First-principles data

Ag2CdSiSe3S (space group Cm), point defect H_{i}, growth conditions giving the lowest defect formation energy
functional: r2SCAN+rVV10 with HSE06 band edges
formation energy with Fermi level in mid gap: 1.46 eV

ilmenite lithium niobate, point defect H_{i}, growth conditions giving the lowest defect formation energy
functional: r2SCAN with HSE06 band edges
remark: further charges may be stable
formation energy with Fermi level in mid gap: 0.16 eV

Sc3Ga5O12 (space group Ia-3d), point defect F_{O}, growth conditions giving the lowest defect formation energy
functional: r2SCAN with HSE06 band edges
remark: further charges may be stable
formation energy with Fermi level in mid gap: -0.03 eV

Mg2HgSe3 (space group Cc), Al on Mg's site, site 4a at 0 0.08 0, in the growth that favours it most
functional: r2SCAN+rVV10 with HSE06 band edges
formation energy with Fermi level in mid gap: -0.24 eV

Sr2MgSb2 (space group Cmc21), O on Sb's site, site 4a at 0 0.17 0.74, in the growth that favours it most
functional: r2SCAN+rVV10 with HSE06 band edges
formation energy with Fermi level in mid gap: 2.14 eV

Ba2BiInS5 (space group Cmc21), Co on In's site, in the growth that favours it most
functional: r2SCAN+rVV10 with HSE06 band edges
remark: further charges may be stable
formation energy with Fermi level in mid gap: 0.27 eV

BeSnP2 (space group I-42d), Al on Sn's site, in the growth that favours it most
functional: r2SCAN with HSE06 band edges
formation energy with Fermi level in mid gap: 0.10 eV

Ca2P2S6 (space group P21/c), point defect H_{i}, growth conditions giving the lowest defect formation energy
functional: r2SCAN with HSE06 band edges
remark: further charges may be stable
formation energy with Fermi level in mid gap: 1.75 eV